NaAg4Ga2 in I4/mmm, (112) surface; r²SCAN; work function: 3.4 eV
Zr2GaN in P63/mmc, (21-30) surface; r²SCAN; work function: 3.1 eV
Nb2C in P-3m1, (0001) surface; r²SCAN; work function: 4.6 eV
L10 MnAl, (110) surface; r²SCAN; work function: 4.5 eV
Na3HgBi in P21/m, (010) surface; r²SCAN+rVV10; work function: 3.3 eV
GdSn in Cmcm, (010) surface; r²SCAN; work function: 2.8 eV
Sc2O in I41/amd, (001) surface; r²SCAN; work function: 3.1 eV
MnBe3 in P4/mmm, (221) surface; r²SCAN; work function: 4.5 eV
Zr5CrSb2 in I4/mcm, (100) surface; r²SCAN; work function: 4.0 eV
TbS2 in P4/nmm, (110) surface; r²SCAN+rVV10; work function: 4.1 eV
HfZr4C5 in I4/mmm, (112) surface; r²SCAN; work function: 3.7 eV
ZrPd6Zn in P4/mmm, (201) surface; r²SCAN; work function: 4.5 eV
Y4ZnS2 in Cmcm, (012) surface; r²SCAN; work function: 3.5 eV
Li2Ni3Zn4 in P-3m1, (11-20) surface, non-spin-polarized; r²SCAN; work function: 4.1 eV
Sc6MgIr5 in Immm, (101) surface; r²SCAN; work function: 3.5 eV
Au5CdAl2 in Immm, (100) surface; r²SCAN; work function: 4.4 eV